Computed values

Calculations on CaCu₃Ga₂ (Cmcm) with r²SCAN yield an occupation n_3d per Cu atom of 9.7, an EF-referenced center of mass of the occupied Cu 3d partial DOS of -3.35 eV, an occupation n_4s per Ga atom of 1.2, an EF-referenced center of mass of the occupied Ga 4s partial DOS of -7.17 eV, an occupation n_4p per Ga atom of 2.9 and an EF-referenced center of mass of the occupied Ga 4p partial DOS of -3.43 eV. With r²SCAN, we obtain for PdAg₆Au₂ (C2/m) an occupation n_4d per Pd atom of 9.6, an EF-referenced center of mass of the occupied Pd 4d partial DOS of -2.08 eV, an occupation n_4d per Ag atom of 9.9, an EF-referenced center of mass of the occupied Ag 4d partial DOS of -4.60 eV, an occupation n_5d per Au atom of 9.8 and an EF-referenced center of mass of the occupied Au 5d partial DOS of -4.33 eV. Calculations on C₄₀H₃₂N₂O₄ (P1̄) with r2SCAN+rVV10 yield an occupation n_2p per N atom of 3.7 and a N 2p-band center vs. VBM (occupied states) of -5.26 eV. Calculations on AcBi₂O₄Br (P4/mmm) with r²SCAN yield an occupation n_5f per Ac atom of 0.5, an Ac 5f-band center vs. VBM (occupied states) of -2.25 eV, an occupation n_2p per O atom of 4.9, an O 2p-band center vs. VBM (occupied states) of -1.91 eV, an occupation n_4p per Br atom of 5.6 and a Br 4p-band center vs. VBM (occupied states) of -1.30 eV. With r²SCAN, we obtain for Ag₅Ga₄ (I4/mmm) an occupation n_4d per Ag atom of 9.8, an EF-referenced center of mass of the occupied Ag 4d partial DOS of -5.18 eV, an occupation n_4s per Ga atom of 1.3, an EF-referenced center of mass of the occupied Ga 4s partial DOS of -5.74 eV, an occupation n_4p per Ga atom of 2.1 and an EF-referenced center of mass of the occupied Ga 4p partial DOS of -4.09 eV. With r²SCAN, we obtain for Ho₃PON₄ (I4/mcm) an occupation n_5d per Ho atom of 1.4, a Ho 5d-band center vs. VBM (occupied states) of -3.80 eV, an occupation n_3p per P atom of 1.1, a P 3p-band center vs. VBM (occupied states) of -5.76 eV, an occupation n_2p per O atom of 4.9 and an O 2p-band center vs. VBM (occupied states) of -3.74 eV. Calculations on C₁₄H₁₁GdN₂O₁₁ (P1̄) with r2SCAN+rVV10 yield an occupation n_4f per Gd atom of 7.0, a Gd 4f-band center vs. VBM (occupied states) of -2.25 eV, an occupation n_2p per C atom of 2.5, a C 2p-band center vs. VBM (occupied states) of -5.10 eV, an occupation n_2p per O atom of 4.8 and an O 2p-band center vs. VBM (occupied states) of -3.12 eV. Calculations on In₈Ga₂Bi (C2/m) with r²SCAN yield an occupation n_5s per In atom of 1.3, an EF-referenced center of mass of the occupied In 5s partial DOS of -4.60 eV, an occupation n_5p per In atom of 1.7, an EF-referenced center of mass of the occupied In 5p partial DOS of -3.64 eV, an occupation n_4s per Ga atom of 1.3 and an EF-referenced center of mass of the occupied Ga 4s partial DOS of -5.53 eV. With r2SCAN+rVV10, we obtain for IrPSeS₃ (C2/m) an occupation n_5d per Ir atom of 7.6, an Ir 5d-band center vs. VBM (occupied states) of -2.68 eV, an occupation n_3p per P atom of 2.8, an occupation n_4p per Se atom of 4.2, a Se 4p-band center vs. VBM (occupied states) of -3.56 eV and an occupation n_3p per S atom of 4.4. Calculations on V2Pd8Sn (C2/m) with r²SCAN yield an occupation n_3d per V atom of 3.7, an EF-referenced center of mass of the occupied V 3d partial DOS of -1.82 eV, an occupation n_4d per Pd atom of 9.3, an EF-referenced center of mass of the occupied Pd 4d partial DOS of -3.09 eV, an occupation n_5s per Sn atom of 1.4 and an EF-referenced center of mass of the occupied Sn 5s partial DOS of -8.06 eV. Calculations on WCo₂Ni₆ (C2/m) with r²SCAN yield an occupation n_5d per W atom of 5.1, an EF-referenced center of mass of the occupied W 5d partial DOS of -3.78 eV, an occupation n_3d per Co atom of 7.8, an EF-referenced center of mass of the occupied Co 3d partial DOS of -2.54 eV, an occupation n_3d per Ni atom of 8.8 and an EF-referenced center of mass of the occupied Ni 3d partial DOS of -2.26 eV. Calculations on LaFeGa₄ (Pmma) with r²SCAN yield an occupation n_5d per La atom of 2.3, an EF-referenced center of mass of the occupied La 5d partial DOS of -2.56 eV, an occupation n_4f per La atom of 0.2, an EF-referenced center of mass of the occupied La 4f partial DOS of -1.48 eV, an occupation n_3d per Fe atom of 6.9 and an EF-referenced center of mass of the occupied Fe 3d partial DOS of -2.12 eV. Calculations on YAg₃Pd₄O₁₂ (Im3̄) with r²SCAN yield an occupation n_2p per O atom of 4.9 and an EF-referenced center of mass of the occupied O 2p partial DOS of -4.21 eV. With r2SCAN+rVV10, we obtain for Na₃Pu₂SbTe₆ (C2/m) an occupation n_6d per Pu atom of 2.1, an occupation n_5f per Pu atom of 5.4, a Pu 5f-band center vs. VBM (occupied states) of -0.57 eV, an occupation n_5s per Sb atom of 2.0, a Sb 5s-band center vs. VBM (occupied states) of -8.33 eV and an occupation n_5p per Sb atom of 2.5. With r²SCAN, we obtain for NbVIr₂Sn₂ (Pm) an occupation n_4d per Nb atom of 4.1, a Nb 4d-band center vs. VBM (occupied states) of -2.25 eV, an occupation n_3d per V atom of 3.8, a V 3d-band center vs. VBM (occupied states) of -1.43 eV, an occupation n_5d per Ir atom of 8.0 and an Ir 5d-band center vs. VBM (occupied states) of -3.04 eV. Calculations on La₂Mg₄NiRh (Amm2) with r²SCAN yield an occupation n_4d per Rh atom of 8.7 and an EF-referenced center of mass of the occupied Rh 4d partial DOS of -2.26 eV. Calculations on lithium periodate (LiIO₄) (P2₁/c) with r²SCAN yield an occupation n_5p per I atom of 1.6, an I 5p-band center vs. VBM (occupied states) of -4.76 eV, an occupation n_2p per O atom of 4.9 and an O 2p-band center vs. VBM (occupied states) of -1.64 eV. With r2SCAN+U, we obtain for Mg₂WMoO₆ (P1) an occupation n_5d per W atom of 3.2, a W 5d-band center vs. VBM (occupied states) of -5.31 eV, an occupation n_4d per Mo atom of 4.1, a Mo 4d-band center vs. VBM (occupied states) of -3.30 eV, an occupation n_2p per O atom of 5.1 and an O 2p-band center vs. VBM (occupied states) of -4.51 eV. With r²SCAN, we obtain for TaNbO₂N₂ (C2/m) an occupation n_5d per Ta atom of 2.4, a Ta 5d-band center vs. VBM (occupied states) of -3.93 eV, an occupation n_4d per Nb atom of 2.7, a Nb 4d-band center vs. VBM (occupied states) of -3.41 eV, an occupation n_2p per O atom of 4.9 and an O 2p-band center vs. VBM (occupied states) of -3.18 eV. Calculations on Sc₂GaSi₂ (P4/mbm) with r²SCAN yield an occupation n_3d per Sc atom of 2.0, an EF-referenced center of mass of the occupied Sc 3d partial DOS of -2.35 eV, an occupation n_4s per Ga atom of 1.1, an EF-referenced center of mass of the occupied Ga 4s partial DOS of -7.32 eV, an occupation n_4p per Ga atom of 2.3 and an EF-referenced center of mass of the occupied Ga 4p partial DOS of -4.07 eV. Calculations on Cu₆Zn₂Sn (C2/m) with r²SCAN yield an occupation n_3d per Cu atom of 9.8, an EF-referenced center of mass of the occupied Cu 3d partial DOS of -3.30 eV, an occupation n_3d per Zn atom of 10, an EF-referenced center of mass of the occupied Zn 3d partial DOS of -7.86 eV, an occupation n_5s per Sn atom of 1.6 and an EF-referenced center of mass of the occupied Sn 5s partial DOS of -8.12 eV. With r²SCAN, we obtain for La₂RhPdAs₂O₂ (P4̄m2) an occupation n_2p per O atom of 4.7 and an EF-referenced center of mass of the occupied O 2p partial DOS of -4.25 eV. Calculations on Ti₆SnBi (Pm3̄) with r²SCAN yield an occupation n_3d per Ti atom of 3.0, an EF-referenced center of mass of the occupied Ti 3d partial DOS of -1.34 eV, an occupation n_5s per Sn atom of 1.3, an EF-referenced center of mass of the occupied Sn 5s partial DOS of -8.43 eV, an occupation n_5p per Sn atom of 3.4 and an EF-referenced center of mass of the occupied Sn 5p partial DOS of -3.10 eV. With r²SCAN, we obtain for Pd2GaAs (P21/c) an occupation n_4s per As atom of 1.7, an EF-referenced center of mass of the occupied As 4s partial DOS of -11.46 eV, an occupation n_4p per As atom of 3.4 and an EF-referenced center of mass of the occupied As 4p partial DOS of -4.21 eV.